First-principles data

Compound	Space group	Case	Functional	Remark	Result
In2Pt3	P6_3/mmc	Sn_In defect (site 1 of 3), 1 in 16	HSE06 hybrid DFT	doubtful: it includes the strain energy of another functional's geometry	substitution energy 0.1 eV
AuMn3N	Pm-3m	C_N defect, 1 in 8	HSE06 hybrid DFT	not the ground state	density of states within about 0.4 eV of the Fermi level 0.234 states/eV per atom; spin polarisation near the Fermi level -54.22 %; net spin moment of the cell 92.26 μB; largest spin moment on one atom 3.742 μB
Rb2VCl4Br2	I4/mmm	Ba substituting for Rb, 1 in 8	r2SCAN meta-GGA	-	lattice constant a 7.108 Å; lattice constant c 10.25 Å; mean distance from the doped site to its 12 nearest neighbours 3.483 Å
ZnHg3S4	-	(010)-oriented film, about 8 Å thick (on the ordered crystal's own axes), with Se for the outermost S	DFT-LDA	-	computed band gap 0.9 eV
Mo2CeCSi2	P4/mmm	Ga_Si defect, 1 in 8	r²SCAN+D3(BJ)-ATM	-	density of states within about 0.4 eV of the Fermi level 1.120 states/eV per atom
Nb3TaTi2	P-1	-	r2SCAN meta-GGA	-	volume 18 Å³ per atom
TiS3	P2_1/m	Hf_Ti defect, 1 in 8	r²SCAN+D3(BJ)	-	substitution energy -0.9 eV
SrCa2Zn2	Cmmm	(100) surface, 6.6 Å film	PBEsol+D3(BJ)	doubtful	density of states within about 0.2 eV of the Fermi level 0.908 states/eV per atom